At the harmonic transition-state theory on r2SCAN+rVV10//rev-vdW-DF2 level, W(C2H5)F2* → WF2* + C2H5* on W(110) (remark: the same calculation in rev-vdW-DF2 missed its lab check on barriers) shows a log10 of the forward rate constant in s⁻¹ (200 °C) of 7.0, a log10 of the forward rate constant in s⁻¹ (300 °C) of 8.1, a log10 of the forward rate constant in s⁻¹ (400 °C) of 8.8 and a log10 of the backward rate constant in s⁻¹ (300 °C, per site at unit coverages) of 4.2.
According to r2SCAN+rVV10, wurtzite GaN with Y on 25% of the cation sites (stress-free, one quasi-random Ga36Y12N48 cell, uniform polarization reversal through the layered hexagonal structure) has a volume per cation site (at the transition state) of 24.95 Å³, a c/a ratio (at the transition state) of 1.370 and a calculated band gap (at the transition state) of 1.5 eV.
According to r2SCAN meta-GGA, an indium interstitial defect in zircon-type hafnium orthosilicate (lowest-energy state along the hop path) (remark: a rival form or path lies close; not checked against measurements) has a lowest principal value of the elastic dipole (positive if it expands the crystal) (charge +3, Fermi level at the valence band top) of 20.7 eV, a middle principal value of the elastic dipole (positive if it expands the crystal) (charge +3, Fermi level at the valence band top) of 24.8 eV and a highest principal value of the elastic dipole (positive if it expands the crystal) (charge +3, Fermi level at the valence band top) of 37.3 eV.
According to rev-vdW-DF2, the reaction CH2C(C)CHC* → CH2CCHC* + C* on Ru(0001) (remark: not checked against measurements) has a reaction energy (each species adsorbed separately) of 0.15 eV.
According to optB88-vdW//r2SCAN+rVV10, RuO4 adsorbed on a full inhibitor layer of 1,3-dimethylimidazol-2-ylidene (bound by IMe → C5H7N2* + ½ H2; 3.4 per nm²) on bare Cu(111) (1.48 nm² cell) (remark: not checked against measurements; the inhibitors move aside, over an unknown barrier) has a molecular adsorption energy (negative if bound) of -2.62 eV.
According to PBEsol on HSE06 geometries, a substitutional yttrium impurity at the hafnium site in monoclinic hafnium dioxide (charge +1, spin 1, about C1 symmetry, nucleus: Y with 7 O at 2.17 to 2.36 Å, part of the defect, 2.36 Å from the atom with the most spin) (remark: a lower, rearranged state exists; the isotropic part lacks core polarization) has an isotropic ⁸⁹Y hyperfine coupling a of -0.48 MHz and an axial ⁸⁹Y hyperfine coupling b (A∥ = a + 2b) of -0.82 MHz.
According to harmonic transition-state theory on rev-vdW-DF2, the reaction Ti(N(CH3)2)2(Cp)* → Ti(N(CH3)2)2* + (Cp)* on Si-terminated C54-TiSi2(111) (remark: this method missed its lab check on barriers; the barrier may be too low, as DFT didn't follow the whole path; DFT didn't follow the whole path) has a log10 of the forward rate constant in s⁻¹ (200 °C) of 1.2, a log10 of the forward rate constant in s⁻¹ (300 °C) of 3.5 and a log10 of the forward rate constant in s⁻¹ (400 °C) of 5.1.
According to r2SCAN-D4//ωB97X-D3(BJ), gaseous Ni(iPr-amd) (name: (N,N'-diisopropylacetamidinato)nickel) (remark: not checked against measurements; lacks the spin-orbit correction) has an adiabatic electron affinity (the anion is rearranged) of 0.54 eV.
At the rev-vdW-DF2 level, NH2(ads) → NH(ads) + H(ads) on Si-terminated PtSi(011) (axes b < a < c) (remark: this method missed its lab check) shows an activation barrier from the adsorbed reactant of 1.89 eV.
According to r2SCAN + spin-orbit coupling, HgMg2 [Pnma, orthorhombic] (r²SCAN geometry, b < a < c setting) has a ballistic conductance per area (across the (001) plane) of 0.525 ×10¹⁵ S/m², a ballistic conductance per area (across the (100) plane) of 0.514 ×10¹⁵ S/m², a ballistic conductance per area (across the (010) plane) of 0.498 ×10¹⁵ S/m², a ballistic conductance per area (across the (110) plane) of 0.545 ×10¹⁵ S/m², a ballistic conductance per area (across the (101) plane) of 0.517 ×10¹⁵ S/m² and a ballistic conductance per area (across the (011) plane) of 0.527 ×10¹⁵ S/m².
At the ωB97X-D3(BJ) level, the gas-phase reaction Al(CH3CH(CH3)O)(CH3)2 + SiH(OSiH3)3 → Al(Si(OSiH3)3)(CH3)2 + CH3CH(CH3)OH (second reactant: a molecular model of a hydride; surface modeled: silica) (remark: another of the model's groups binds in the highest saddle, which may lie too low) shows a transition-state entropy at 298 K and 1 bar (relative to the separated reactants, singlet path, step 1 of 2) of -223.3 J/(mol K) and a zero-point contribution to the transition-state enthalpy (relative to the separated reactants, singlet path, step 1 of 2) of -0.1 kJ/mol.
At the r2SCAN-D4//ωB97X-D3(BJ) level, the gas-phase dissociative electron attachment e⁻ + Se(SMe)2 → Se(SMe) + SMe⁻ (remark: not checked against measurements) shows a thermochemical threshold energy at 0 K of 0.32 eV.
According to DD-r2SCAN, interstitial O in β-Si3N4 [P63/m] (net spin 1 μB at charge +1 and 0 μB at charge 0, in a metastable form at charge 0) (remark: such barriers missed their lab check, and real ones can be far lower) has a Marcus capture barrier (hole capture at charge 0) of 0.01 eV.
At the HSE06-D3(BJ)//r2SCAN+rVV10 level, the etch step (*O)3SiF + COF2(g) → (*O)2SiF2 + *OCOF (COF2 breaking the Si-O back bond) on noncrystalline SiO2 surface with 4.1 OH per 100 Å² (Si site with initial bond lengths Si-F 1.58 Å and Si-O 1.60, 1.61, 1.63 Å, breaking the 1.63 Å bond, 1.45 nm² cell) (remark: one patch of a glass that a learned potential made; one site of one small amorphous model; the reference surface relaxed to a lower form; the surface is metastable, as it has a lower form) shows a calculated gap of the thin slab with its surface states (before the step) of 7.35 eV, a highest occupied level of the slab (before the step, relative to vacuum) of -9.27 eV, a lowest unoccupied level of the slab (before the step, relative to vacuum) of -1.92 eV, a calculated gap of the thin slab with its surface states (at the transition state) of 7.51 eV and a calculated gap of the thin slab with its surface states (with the products adsorbed) of 7.37 eV.
At the a mean-field microkinetic model on r2SCAN+rVV10//rev-vdW-DF2 (worse than guessing on published processes) level, Rh thermal ALD process CpRh(CO)2/O2 on Rh(111) (doses: 10 Pa for 2 s then 100 Pa for 10 s, with 5 s purges) (remark: this model missed its lab check; the model has no sink for the precursor's carbon, so any that stays limits growth; the slab's lower magnetic state isn't used; no growth of Rh, with solid C favoured; that may be false, as this functional puts deposition too far uphill) shows a net Rh growth per cycle (100 °C) of 0.00 atoms/nm².
At the HSE06 on r2SCAN geometries level, an O atom (bonded to 2 In and 1 Zn at 2.06 to 2.11 Å) in InGaZnO4 (amorphous, quench rate = 3 K/ps) (quenched structure 1, no defects) (remark: such values missed their lab check; a learned potential made the glass) shows a quadrupole coupling C_Q of ¹⁷O of 6.07 MHz.
According to r2SCAN+rVV10, the reaction MoF6 → MoF5* + F* (dissociative adsorption) on bare TiN(100) (1.16 nm² cell) (remark: not checked against measurements; its electronic state is in doubt; the path was followed in a higher electronic state) has a reaction energy (from the separated reactants to the product) of -7.08 eV.
At the r2SCAN+rVV10 level, a gain peak (mostly the rock of CH3 bonded to N; the higher in wavenumber of 2 such) in the infrared difference spectrum (after less before, reacting groups only, field normal to the surface, 20 cm-1 line width) of the step Si-H* + Hf(NEtMe)4 → Si-NEtMe* + HfH(NEtMe)3 on H-passivated Si(100)-2×1 surface made up of H–Si–Si–H dimers (computational cell 1.2 nm² in area) (remark: the product may have lower forms) shows a harmonic wavenumber of 1240 cm-1.
According to ωB97M-V/C-PCM//B3LYP-D4, the aqueous cleavage of the Si-O bond of Si(OH)2-O in the ring Si(OH)2O(SiH2O)4 (a cluster model of SiO2) by H3PO4 (3 further explicit waters, etchant at 1 mol/L, associative path) (remark: this method missed its lab check) has a Gibbs energy barrier at 25 °C (largest rise from the reactants or any minimum reached first) of 62.9 kJ/mol and a log10 of the Eyring rate per bond in s⁻¹ (25 °C, 1 mol/L of etchant) of 1.8.
According to ωB97M-V//ωB97X-D3(BJ), the gas-phase electron-impact dissociative ionization e + GeFCl → GeCl⁺ + F + 2e (remark: not checked against measurements) has a thermochemical threshold energy at 0 K of 12.75 eV.
According to r2SCAN meta-GGA, metallic lithium (Li) [Fm-3m, cubic] (geometry optimized at the r²SCAN level) has a product ρλ of resistivity and mean free path (constant mean free path) of 9.64 ×10⁻¹⁶ Ω m².
At the r2SCAN meta-GGA level, amorphous indium zinc oxide (1:3 In:Zn) with one O replaced by Cl (O site with initial bond lengths O–Zn 1.97, 1.99, 2.06 Å and O–In 2.22 Å, Fermi level at the CBM, chemical potentials from ½Cl2 and ½O2) (remark: a learned potential made the glass; not checked against measurements; one site in one model; in a larger cell the conduction band may take its electrons) shows a formation energy (charge -1) of 4.18 eV.
According to HSE06 hybrid DFT, Ge_Mo in free-standing monolayer 2H-MoSe2 (remark: the spin is unsure; such sites, shapes and spins missed their lab check) has a net spin moment (charge 0) of 2 μB.
At the harmonic transition-state theory on r2SCAN+rVV10//rev-vdW-DF2 level, the reaction Ir(MeCp)(cod)* + O* → Ir(cyclo[C(CH2)CHCHCHCH])(cod)* + OH* on Ir(111) (cod: 1,5-cyclooctadiene) (remark: the same calculation in rev-vdW-DF2 missed its lab check on barriers) shows a log10 of the forward rate constant in s⁻¹ (200 °C, per site at unit coverages) of 1.8, a log10 of the forward rate constant in s⁻¹ (300 °C, per site at unit coverages) of 3.7, a log10 of the forward rate constant in s⁻¹ (400 °C, per site at unit coverages) of 5.0 and a log10 of the backward rate constant in s⁻¹ (300 °C, per site at unit coverages) of -19.9.